Calculated properties

oxygen vacancy (V_O) close to the interface between amorphous ZrO<sub>2</sub> and amorphous SiO<sub>2</sub>, 0.3 Å into the amorphous ZrO2 from interface 1, total charge +2, reaction: H in the O vacancy + H on a nearby anion → the vacancy + H2
functional: HISS + transition-state theory with a kT/h prefactor
remark: one path at one site in one model; the reactants have a lower arrangement; not checked against measurements
order of magnitude, log10(k/s⁻¹), of the forward rate with zero-point vibrational energy correction at 125 °C: -10.1
order of magnitude, log10(k/s⁻¹), of the forward rate with zero-point vibrational energy correction at 400 °C: -0.5